First-principles data

Calculations on a neutral Ir vacancy in Ca5Ir2Bi (Fmmm) (32-atom cell) with r²SCAN yield a largest shift of a host atom of 0.236 Å.

Calculations on the AuBa2Ca (11-20) surface (R3m, No. 160) (slab thickness = 8.9 Å) with HISS yield a theoretical band gap of 0.00 eV.

Calculations on BiOS2Sb (Cmc2_1, No. 36) with evGW0@PBEsol yield a theoretical band gap of 1.51 eV.

Calculations on a Bi-on-Al substitution (6-fold site) in delta-Al3Ni2 (P-3m1, No. 164) (site fraction 1/18) with r²SCAN yield a lattice constant a of 4.055 Å, a lattice constant c of 4.891 Å, a mean distance from the doped site to its 6 nearest neighbours of 2.529 Å and a change in volume per atom of 3.110 %.

Calculations on the Co5Se8 (001) surface (F-43m, No. 216) (slab thickness = 4.8 Å) with r²SCAN+rVV10 yield a surface energy of 0.58 J/m².

With r²SCAN, we obtain for a vanadium-on-Pb substitution in CaF6Pb (Fm-3m, No. 225) (site fraction 1/4) a net spin moment of the cell of 1 μB and a largest spin moment on one atom of 0.886 μB.

With MS-PBEl, we obtain for an Ir-on-Nb substitution (site 2 of 2) in NbSe2 (P6_3/mmc, No. 194) (site fraction 1/12) (remark: doubtful: it includes the strain energy of another functional's geometry) a substitution energy of 1.95 eV.

With SevenNet-l3i5 (machine-learned potential), we obtain for CoSe2Ti6 (P-62m, No. 189) a shear modulus (Hill average) of 33.05 GPa, a Young's modulus (Hill average) of 89.25 GPa, an elastic constant C11 of 138.9 GPa, an elastic constant C12 of 92.69 GPa, an elastic constant C13 of 80.20 GPa and an elastic constant C33 of 116.9 GPa.

Measurements on Ga0.6Al0.4Sb (alloy, F-43m) find a band gap of 1.16 eV (300 K, cast ingot, p-type 8.6e17 to 2.8e18 cm-3, optical). Calculations on ordered Ga0.6Al0.4Sb (C2, No. 5) with B1WC yield a theoretical widest gap near the Fermi level of 1.633 eV and a theoretical gap between filled and empty levels of 1.633 eV.

Calculations on the (010) surface of MnIr5 (Cmmm) (17.0 Å film) with HSE (remark: doubtful: it includes the strain energy of another functional's geometry) yield a surface energy of 3.25 J/m².

Calculations on the Ir3Se2Te4 (110) surface (C2/m, No. 12) (slab thickness = 3.9 Å) with r²SCAN yield a mean distance to the nearest neighbour of 2.465 Å, a distance between the film's outermost nuclei of 2.333 Å and a shortest distance between two atoms of 2.383 Å.

Calculations on the CuMg4Ni (101) surface (P4/mcc, No. 124) (slab thickness = 8.0 Å) with GGA-PBEsol yield a density of states within about 0.2 eV of the Fermi level of 0.439 states/eV per atom.